Si(100)-(2×1), with one H on each dimer atom, etch step (*Si)Si(OH)3 + H2O(g) + NH3(g) → *SiH + NH3(g) + Si(OH)4(g) (H2O breaking the last Si-Si back bond, with NH3 as the proton's relay; once the site has reacted with 2 H2O), 1.18 nm² cell by ωB97M-V//r²SCAN+rVV10 (remark: r2SCAN+rVV10 missed its lab check on barriers) -> intrinsic activation energy (relative to the adsorbed reactant) 0.63 eV, transition-state energy vs. reactants at infinite separation -0.29 eV, energy barrier of the back reaction from the adsorbed products 1.51 eV, overall activation barrier including product desorption (maximum energy increase from any state to a subsequent one) 0.71 eV
Si(110) with H termination away from the reaction site, reaction SiH3CH3(g) → SiH2CH3* + H* (dissociative adsorption) at two bonded surface atoms (bare Ge and bare Ge), 1.25 nm² slab cell by HSE06-D3(BJ)//r²SCAN+rVV10 with a CCSD(T) cluster correction (remark: r2SCAN+rVV10 missed its lab check on barriers) -> activation barrier from the adsorbed state 0.80 eV, saddle-point energy relative to the separated reactants 0.36 eV, ΔE‡_rev 2.25 eV, maximum uphill energy along the reaction pathway, from any state to any later one 0.80 eV
H/GaN(0001), reaction InCH3(g) + H* → InH(CH3)* (insertion in a surface bond) at a surface Ga atom, θ_H = 0.75 ML, cell area 1.05 nm² by RPBE//r²SCAN+rVV10 (remark: not checked against measurements) -> activation barrier from the adsorbed state 1.55 eV, saddle-point energy relative to the separated reactants 0.16 eV
a-Si3N4 with 4.3 NH2/nm² and 4.3 NH/nm², reaction N-H* + WOCl4 → N-WOCl3* + HCl, lateral cell area: 1.16 nm² by r²SCAN+rVV10 (remark: this method missed its lab check on barriers; includes a surface proton's move; its edge-sharing tetrahedra may be unusually reactive; one patch of a glass that a learned potential made; the saddle may be that of another motion; the slab has a lower form) -> E_a from the adsorbed state 1.37 eV
native cobalt oxide, modelled as wurtzite CoO(0001) with 5.7 bridging OH/nm², reaction MoF6 → MoF5* + F*, lateral cell area: 1.40 nm² by r²SCAN+rVV10 (remark: this method missed its lab check on barriers; a higher saddle may lie on the way; a lower path may exist; includes a rearrangement of the surface; other bonds change too; the saddle may be that of another motion) -> E_a from the adsorbed state 0.46 eV
bilayer-stepped 4H-SiC(0001), otherwise H-saturated, reaction SiCl3CH3(g) → SiCl2CH3* + Cl* (dissociative adsorption; SiCl2CH3 goes to the C atom and Cl to the Si atom) at an atom of a step's edge and a top atom bonded to it (bare C and bare Si), 2.62 nm² slab cell by ωB97M-V//r²SCAN+rVV10 (remark: r2SCAN+rVV10 missed its lab check on barriers) -> activation barrier from the adsorbed state 0.41 eV, saddle-point energy relative to the separated reactants -0.45 eV, ΔE‡_rev 1.78 eV, maximum uphill energy along the reaction pathway, from any state to any later one 0.41 eV
clean Ge(001)-2×1, reaction SiH4(g) → SiH3* + H* (dissociative adsorption; SiH3 goes to the Sn atom and H to the Ge atom) at the two atoms of one dimer (bare Ge and bare Sn), 2.56 nm² cell by rev-vdW-DF2//r²SCAN+rVV10 (remark: r2SCAN+rVV10 missed its lab check on barriers; the saddle covers only part of the step) -> activation barrier from the adsorbed state 0.52 eV, saddle-point energy relative to the separated reactants 0.26 eV
hydroxylated m-ZrO2(-111) surface (4.5 bridging OH/nm²), reaction EtOH → OEt* + H* (by O-H scission; EtOH = ethanol), lateral cell area: 1.33 nm² by HSE06-D3(BJ)//r²SCAN+rVV10 (remark: r2SCAN+rVV10 missed its lab check on barriers; a lower path may exist; includes a rearrangement of the surface) -> E_a from the adsorbed state 0.47 eV
clean GaAs(001)-β2(2×4), reaction Ga(C2H5)3(g) → Ga(C2H5)2* + C2H5* (dissociative adsorption; Ga(C2H5)2 goes to the As atom and C2H5 to the Ga atom) at a threefold atom at the trench's edge and the dimer atom that it bears (bare Ga and bare As), 2.55 nm² cell by r²SCAN+rVV10 (remark: this method missed its lab check on barriers; no saddle was found; the barrier from the intact adsorbed state is unknown) -> activation energy from the start of the reaction path 0.00 eV
a-TiO2 (4.1 OH/nm²), reaction O-H* + HfI4 → O-HfI3* + HI, lateral cell area: 1.46 nm² by HSE06-D3(BJ)//r²SCAN+rVV10 (remark: r2SCAN+rVV10 missed its lab check on barriers; one patch of a glass that a learned potential made) -> E_a from the adsorbed state 0.70 eV, E_TS − E(separated reactants) -2.07 eV
bare Cu(111), reaction Co(CO)3(NO) → O* + C3CoNO3*, 0.88 nm² cell by rev-vdW-DF2//r²SCAN+rVV10 (remark: r2SCAN+rVV10 missed its lab check on barriers) -> E_a from the adsorbed state 0.73 eV, E_TS − E(separated reactants) 0.25 eV
a-SiO2 (4.1 OH/nm²), reaction SiMe(NMe2)3 → SiC7H21N3(H)* (in which the surface's O-H bond parts, with what it took from the surface in brackets; SiMe(NMe2)3 = tris(dimethylamino)(methyl)silane), lateral cell area: 1.45 nm² by r²SCAN+rVV10 (remark: this method missed its lab check on barriers; one patch of a glass that a learned potential made; the adsorbed and transition states count from slightly different forms of the surface; the reference surface relaxed to a lower form; the slab has a lower form) -> E_a from the adsorbed state 0.28 eV
hydrogenated amorphous SiC with 42 atomic percent hydrogen (simulated as Si40C44H60), reaction Si-Si + HCl → Si-Cl + H-Si of one molecule with one Si-Si bond, at the bond site of the lowest-energy saddle point identified by r²SCAN+rVV10 (remark: barely checked against measurements; the glass is a bond-switching model; probably about 0.2 eV too low, to judge by coupled cluster on molecules) -> ΔE‡ relative to the molecule's lowest minimum beside the bond 0.58 eV
a-HfO2 (6.7 OH/nm²), reaction butanal → butanal* (bound by its C and its O), lateral cell area: 1.19 nm² by r²SCAN+rVV10 (remark: this method missed its lab check on barriers; one patch of a glass that a learned potential made) -> E_a from the adsorbed state 0.37 eV, E_TS − E(separated reactants) -0.85 eV
bare TiN(100) slab, reaction [C2H3O2]* + MoO2Br2 → Br* + [C2H3O2]MoO2Br* at a full inhibitor layer of acetic acid (bound by AcOH → C2H3O2* + ½ H2; 5.6 per nm²), lateral cell area: 1.78 nm² by r²SCAN+rVV10 (remark: not checked against measurements; from a constrained structure, not a true saddle; the adsorbed precursor is ionized, so this holds only at about one per cell; the constraint may raise the top) -> E_a from the adsorbed state 1.24 eV
uncovered (010) face of NiSi in the Pnma axis convention where b is the smallest lattice constant, etch step HCl(g) → Cl (on 2 Ni) + H (on 1 Si) (HCl breaking its H-Cl bond), lateral cell area of 1.13 nm² by r²SCAN+rVV10 (remark: not checked against measurements; the surface is metastable, as it has a lower form) -> intrinsic activation energy (relative to the adsorbed reactant) 0.00 eV, transition-state energy vs. reactants at infinite separation -0.41 eV, activation barrier in the reverse direction 1.17 eV, effective activation energy E_a,eff (largest uphill climb from any state to a later one) 0.00 eV
amorphous Al2O3 with 7.2 OH per nm², reaction O-H* + Ru(EtCp)(NC4H4) → O-Ru(EtCp)* + pyrrole (Ru(EtCp)(NC4H4) = (ethylcyclopentadienyl)(pyrrolyl)ruthenium), 1.11 nm² cell by HSE06-D3(BJ)//r²SCAN+rVV10 (remark: r2SCAN+rVV10 missed its lab check on barriers; a lower path may exist; one patch of a glass that a learned potential made; the slab has a lower form) -> E_a from the adsorbed state 1.93 eV, E_TS − E(separated reactants) -0.14 eV
clean Si(001)-2×1, strained by +1.5% in its plane, reaction Sn (second layer) + Si (top layer) → Sn (top layer) + Si (second layer) (direct exchange between the top two layers; the two bonded atoms swap places directly, with no adatom or vacancy to help), 2.44 nm² cell by RPBE//r²SCAN+rVV10 (remark: not checked against measurements; a bare dimer is flat rather than buckled in some state; on this stretched face a flat dimer may be lower) -> activation energy E_a 1.01 eV, reverse reaction barrier measured from an intermediate 1.49 eV
hydroxyl-terminated hexagonal La2O3(0001) with a surface OH density of 10.0 nm⁻², reaction O-H* + O-Hf(NMe2)3* → (O)2Hf(NMe2)2* + HNMe2 (later ligand exchange; following O-H* + Hf(NMe2)4 → O-Hf(NMe2)3* + HNMe2; the grafted Hf is bonded to one O and two OH of the surface), 1.20 nm² slab cell by RPBE//r²SCAN+rVV10 (remark: r2SCAN+rVV10 missed its lab check on barriers) -> activation energy E_a 0.18 eV, reverse barrier height with respect to the products in their adsorbed state 0.81 eV, effective energy barrier including the desorption step (largest climb from any state to any later state) 0.18 eV
hydrogenated amorphous silicon nitride (SiN:H) with 20% H (modelled as Si44N62H26), reaction Si-H + H2 → Si-H + H2 of one molecule with one Si-H bond, at the bond with the lowest transition state found by PBE0-D3(BJ) on r²SCAN+rVV10 geometries (remark: barely checked against measurements; the glass is a bond-switching model; probably about 0.2 eV too low, to judge by coupled cluster on molecules) -> ΔE‡ relative to the molecule's lowest minimum beside the bond 1.80 eV
bare Mo(110), reaction Ta(NMe2)5 → TaC8H24N4* + C2H6N* (Ta(NMe2)5 = pentakis(dimethylamido)tantalum), 1.12 nm² cell by rev-vdW-DF2//r²SCAN+rVV10 (remark: r2SCAN+rVV10 missed its lab check on barriers; the adsorbed molecule has a nearly broken bond; the saddle may be that of another motion) -> E_a from the adsorbed state 1.18 eV
a-InGaZnO4 with 6.9 OH/nm², reaction O-BCl2* + H2O → O-BCl(OH)* + HCl (co-reactant's ligand exchange; following O-H* + BCl3 → O-BCl2* + HCl; the grafted B is bonded to one O and one OH of the surface), 1.16 nm² slab cell by RPBE//r²SCAN+rVV10 (remark: r2SCAN+rVV10 missed its lab check on barriers; one patch of a glass that a learned potential made; the barrier may be largely the molecule's release from another site; the saddle covers only part of the step; the saddle may be that of another motion) -> activation barrier from the adsorbed state 0.34 eV, saddle-point energy relative to the separated reactants -0.01 eV, effective energy barrier including the desorption step (largest climb from any state to any later state) 0.56 eV
bare WZ ZnO (10-10) surface, etch step CH3F(g) → CH3 (on 1 O) + F (on 2 Zn) (CH3F breaking its C-F bond), periodic slab with a lateral area of 1.34 nm² by HSE06-D3(BJ)//r²SCAN+rVV10 (remark: not checked against measurements) -> energy barrier from the adsorbed reactants to the transition state 2.03 eV, relative TS energy (separated reactants = 0) 1.52 eV, backward activation energy E_a,b 2.96 eV
a-Ta2O5 (4.7 OH/nm²), reaction O-H* + Ru(C6H6)(chd) → O-Ru(chd)(C6H6·H)* (Ru(C6H6)(chd) = (benzene)(1,3-cyclohexadiene)ruthenium), lateral cell area: 1.27 nm² by ωB97M-V//r²SCAN+rVV10 (remark: r2SCAN+rVV10 missed its lab check on barriers; a lower path may exist; one patch of a glass that a learned potential made; the slab has a lower form) -> E_a from the adsorbed state 1.74 eV, E_TS − E(separated reactants) 0.37 eV
W(110) (clean surface), reaction thiophene → C4H3S* + H* (by C-H scission), lateral cell area: 1.13 nm² by RPBE//r²SCAN+rVV10 (remark: r2SCAN+rVV10 missed its lab check on barriers) -> E_a from the adsorbed state 0.89 eV, E_TS − E(separated reactants) -0.43 eV
H-covered Ge(111), reaction SiH2Cl2(g) + H* → SiH2Cl* + HCl(g) (exchange with a surface group; the two bonds swap partners) at a surface Ge atom, 1.25 nm² cell by r²SCAN+rVV10 (remark: not checked against measurements) -> activation barrier from the adsorbed state 1.91 eV, saddle-point energy relative to the separated reactants 1.70 eV, reverse barrier height with respect to the products in their adsorbed state 1.38 eV, effective energy barrier including the desorption step (largest climb from any state to any later state) 1.91 eV
Cu2O(100) with 5.6 bridging OH per 100 Å² (model for the native oxide on copper), reaction O-H* + hexyne → O-(hexyne·H)* (hexyne = 3-hexyne), lateral cell area: 1.43 nm² by optB88-vdW//r²SCAN+rVV10 (remark: r2SCAN+rVV10 missed its lab check on barriers; a lower path may exist) -> E_a from the adsorbed state 1.41 eV, E_TS − E(separated reactants) 0.60 eV
Si4O5N2 with an amorphous structure, reaction Si-N + NH3 → Si-NH2 + H-N of one molecule with one Si-N bond, single site selected for low E_TS, d(Si–N) = 1.81 Å, attacked Si bonded to 2 O + 2 N, leaving N to 3 Si, ∠Si–N–Si = 86° and 150° from this bond by PBE0-D3(BJ) on r²SCAN+rVV10 geometries (remark: barely checked against measurements; a learned potential made the glass; other bonds change too; probably about 0.2 eV too low, to judge by coupled cluster on molecules; includes the molecule's move from another atom, where it may react more easily) -> ΔE‡ relative to the molecule's lowest minimum beside the bond 1.06 eV
amorphous WO3 slab with a surface OH density of 4.1 per nm², modeling the native oxide on tungsten, reaction O-H* + MoCp2H2 → O-MoH(C5H5)2* + H2 (MoCp2H2 = bis(cyclopentadienyl)dihydridomolybdenum), lateral cell area: 1.46 nm² by rev-vdW-DF2//r²SCAN+rVV10 (remark: r2SCAN+rVV10 missed its lab check on barriers; from a constrained structure, not a true saddle; its electronic state is in doubt; one patch of a glass that a learned potential made) -> E_a from the adsorbed state 2.46 eV, E_TS − E(separated reactants) 1.24 eV
InP(100)-(2×2), ending in P dimers with one H each, etch step *In + *PH + HF(g) + H2O(g) → *In-F + *PH-H + H2O(g) (HF splitting its H-F bond over In and PH, with H2O as the proton's relay), 1.39 nm² cell by rev-vdW-DF2//r²SCAN+rVV10 (remark: not checked against measurements) -> intrinsic activation energy (relative to the adsorbed reactant) 0.76 eV, transition-state energy vs. reactants at infinite separation -0.21 eV, energy barrier of the back reaction from the adsorbed products 0.77 eV
H-covered diamond(001)-2×1, reaction CH3(g) + H* → CH4(g) (abstraction by a radical) at a surface C atom, 1.01 nm² cell by ωB97M-V//r²SCAN+rVV10 with a CCSD(T) cluster correction (remark: r2SCAN+rVV10 missed its lab check on barriers) -> activation barrier from the adsorbed state 0.62 eV, saddle-point energy relative to the separated reactants 0.49 eV, reverse barrier height with respect to the products in their adsorbed state 0.66 eV, effective energy barrier including the desorption step (largest climb from any state to any later state) 0.62 eV
amorphous La2Si2O7, reaction Si-O + H2O → Si-OH + H-O of one molecule with one Si-O bond, at the bond with the lowest transition state found by r²SCAN on r²SCAN+rVV10 geometries (remark: barely checked against measurements; a learned potential made the glass; probably about 0.2 eV too low, to judge by coupled cluster on molecules; the search is unsure in glasses with a metal; the attacked bond doesn't fully break; includes the molecule's move from another atom, where it may react more easily) -> ΔE‡ relative to the molecule's lowest minimum beside the bond 0.50 eV